DFT results

We ran GGA-PBEsol on the (1 0 1) facet of tetragonal AuCa5Pd4 [P4/mmm] (13.7-Å-thick slab) and found that its N(E) within ~0.2 eV of E_F is 0.477 states/eV per atom.
When a (110) slab of CuPd2V (film thickness ~8 Å) is calculated with r²SCAN, the N(E) within ~0.2 eV of E_F is 0.828 states/eV per atom.
We ran r²SCAN on the (0 1 0) facet of monoclinic CuGe2Sc2 [C2/m] (8.1-Å-thick slab) and found that its N(E) within ~0.2 eV of E_F is 0.712 states/eV per atom.
When the (10-11) surface of Pd2CuSn4 [R-3m] (11.0 Å film) is calculated with vdW-DF3-opt1 (remark: doubtful), the N(E) within ~0.2 eV of E_F is 0.349 states/eV per atom.
We ran optPBE-vdW on hexagonal Mo2NiRu3 [P-6m2] and found that its N(E) within ~0.2 eV of E_F is 1.152 states/eV per atom and its maximum spin magnetic moment on a single atom is 0.002 μ_B.
We ran HSE on the (0 0 1) facet of triclinic Cu2LaNi [P-1] (6.0-Å-thick slab) and found that its N(E) within ~0.2 eV of E_F is 0.695 states/eV per atom.
When tetragonal Co2Ge2Sm [I4/mmm] is calculated with HISS, the N(E) within ~0.2 eV of E_F is 0.333 states/eV per atom, the spin polarization ratio near the Fermi energy is 32.49 % and the maximum spin magnetic moment on a single atom is 5.788 μ_B.
We ran vdW-DF-cx on the (0 1 0) facet of orthorhombic GePd3 [Pnma] (11.6-Å-thick slab) and found that its N(E) within ~0.2 eV of E_F is 0.479 states/eV per atom.